* ScAgLi2 (Fm-3m), on the lattice of ScAgZn2: LDA near-Fermi-level density of states (DOS, window half-width ≈ 0.2 eV) 1.312 states/eV per atom, Fermi velocity averaged over the Fermi surface 2.539 10⁵ m/s
* SnBr2I2 (C2/c), at 1.5 GPa: r²SCAN+D3(BJ) (remark: doubtful) electron band mass 1.53 m₀
* Ca2Co3Cd (R-3m): HSEsol (remark: doubtful) atomic volume 18.9 Å³ per atom
* KGaPbS4 (I-4): SCAN calculated Eg^dir 2.048 eV
* CaZnGe (P63/mmc): HSE06 calculated bandgap 0.00 eV
* tetragonal CaTiO3, uniaxial [001] strain of -1.5%: PBEsol direction-averaged hole mass mh (harmonic mean) 1.960 m₀, energy difference ΔE with respect to the unstrained lattice 2.732 meV atom⁻¹, longitudinal stress in uniaxial tension (+) or compression (−) -5.147 GPa
* Si2H2Cl4 (P21/c): HSE06+D3(BJ) (remark: doubtful: it includes the strain energy of another functional's geometry) enthalpy of formation -0.86 eV/atom
* Li4H16As3PC4O12 (P1): r²SCAN+D4 (remark: doubtful: the cell isn't fully relaxed) calculated Eg^dir 5.472 eV
* Fe5CoRh2 (I4/mmm): HISS near-Fermi-level density of states (DOS, window half-width ≈ 0.2 eV) 0.204 states/eV per atom, spin polarization P close to the Fermi level -16.72 %, largest single-site spin moment (m_max) 3.389 μB
* Mg6CdAl (P4/mmm): HSEsol calculated bandgap 0.00 eV
* In2Ga5As7 (R3m): r2SCAN (remark: doubtful: the gap is so narrow that the bands may be inverted) electron band mass 0.03 m₀
* SmSnO (P4/nmm), on the lattice of LuSnO: PBEsol+SOC total magnetic moment per atom 1.72 μB per atom
* NbIrCuAl (P42/mmc): PET-OMat-S (machine-learned potential) bulk modulus 188 GPa
* Nb2AlN (P63/mmc), +1.2% (10-10) biaxial strain: BEEF-vdW near-Fermi-level density of states (DOS, window half-width ≈ 0.2 eV) 0.290 states/eV per atom
* Ta5Co4Mo (P4/mmm): r2SCAN bulk modulus 238 GPa
* Cu3Bi (P63/mmc): optB88-vdW near-Fermi-level density of states (DOS, window half-width ≈ 0.2 eV) 0.304 states/eV per atom
* Co4Ag3 (R-3m), on the lattice of Co4Cu3: PBEsol near-Fermi-level density of states (DOS, window half-width ≈ 0.2 eV) 0.672 states/eV per atom, spin polarization P close to the Fermi level -56.36 %, largest single-site spin moment (m_max) 1.529 μB
* Ni2W2Si3Ge (P4mm): PBEsol atomic volume 12.9 Å³ per atom
* NaCaYF6 (P3): HSE06 calculated Eg^dir 9.814 eV
* TiWCo5Pt (Pmm2): HSE06 near-Fermi-level density of states (DOS, window half-width ≈ 0.2 eV) 0.468 states/eV per atom, isotropic shear modulus μ (Hill approximation) 159.8 GPa, VRH-averaged elastic modulus E 402.3 GPa, Hill-averaged Poisson ratio 0.259, longitudinal acoustic velocity (polycrystalline average) 6.197 km s⁻¹, vt (polycrystal) 3.535 km s⁻¹
* Bi2GeN (P63/mmc): MACE-MPA-0 (machine-learned potential) (remark: without LO-TO splitting) maximum zone-center phonon frequency (no LO-TO splitting) 130 cm-1
* MnCo2Al3 (I4/mmm): PBEsol bulk modulus 178 GPa
* hexagonal SrNiO3 (P63/mmc), at 9 GPa: GW (G₀W₀@HSE06) (remark: doubtful: the differences between the cells may be largely numerical noise or rounding) optical absorption threshold at 10 per micron 4.350 eV
* C2HCl5 (P21/c): HLE16 calculated Eg^dir 5.516 eV
* Ti4N3 (Cmmm): r²SCAN-L near-Fermi-level density of states (DOS, window half-width ≈ 0.2 eV) 0.545 states/eV per atom
* C9Fe3O9Te2 (P-1), under 1 GPa: rVV10 (remark: doubtful) electron band mass 3.84 m₀
* GeZrO3 (R3m): RPA@r²SCAN enthalpy of formation -2.57 eV/atom
* Ag4SrCS (P-6m2): MACE-MPA-0 (machine-learned potential) (remark: without LO-TO splitting) maximum zone-center phonon frequency (no LO-TO splitting) 385 cm-1
* LaAgGa2Al (I-4m2): PBEsol+D3 atomic volume 19.6 Å³ per atom
* Ag3PTe2S2 (Pc): r2SCAN (remark: doubtful: it includes the strain energy of another functional's geometry) enthalpy of formation -0.11 eV/atom
* Rb2CuTlF6 (Fm-3m): PBEsol total magnetic moment per atom 0.03 μB per atom
* GdS2 (P21/c): PET-OMat-S (machine-learned potential) atomic volume 20.8 Å³ per atom